Calculated properties

Q: What does r²SCAN+U give for CaAgCoF₆ [P1̄]?
A: The largest atomic magnetic moment is 3.08 μB, the magnetisation μ0M is 0.00 T, the absolute spin polarisation at the Fermi level is 100 % and the magnetic energy difference ΔE = E_other − EFM (lowest-energy other order) is -31 meV per magnetic atom.

Q: What does r²SCAN+rVV10 give for MgBeTe₂ [P2/m]?
A: The cell volume per atom is 25 Å³/atom.

Task: estimate the r2SCAN meta-GGA result for SrIn₂ZrN₄ [I4̄2m].
Answer: E_form -0.7 eV/atom

Q: What does r2SCAN meta-GGA give for Au6AlSi [Fm-3m]?
A: The cell volume per atom is 17 Å³/atom.

Task: estimate the diffusion Monte Carlo on cohesion (with LDA's fixed nodes) result for ZrP₂S₆ [C2/m].
Answer: E_coh (DMC) 4.00 eV/atom

Q: What does r²SCAN+U+rVV10 give for Sr₃Co₂O₅Cl₂ [Imm2]?
A: The largest atomic magnetic moment is 2.79 μB and the magnetisation μ0M is 0.00 T.

Q: What does r2SCAN meta-GGA give for Mn₂Co₄Ga [P2₁/m]?
A: The crystal density is 8.21 g cm⁻³, the cohesive energy per atom is 4.18 eV/atom and the total DOS at the Fermi energy is 0.622 per eV per atom.

Task: estimate the r2SCAN meta-GGA result for iron trialuminide (FeAl₃) [P4/mmm].
Answer: largest atomic magnetic moment 1.31 μB, magnetisation μ0M 0.00 T, absolute spin polarisation at the Fermi level 0.00 % and magnetic energy difference ΔE = E_other − EFM (lowest-energy other order) -28 meV per magnetic atom

Task: estimate the r²SCAN+U+rVV10 result for scacchite (MnCl2) [R-3m].
Answer: net magnetization 0.0 Bohr magnetons per atom

Task: estimate the r2SCAN meta-GGA result for Au₄MoO₄ [Pca2₁].
Answer: E_form -0.9 eV/atom

Q: What does r2SCAN meta-GGA give for BeMnF₆ [C2]?
A: The F₂ release energy is 3.03 eV per molecule and the weight fraction released as F₂ in the first step is 10.7 %.

Task: estimate the DFT (PBEsol) result for CrAl15C12 [R3m].
Answer: K0 164 GPa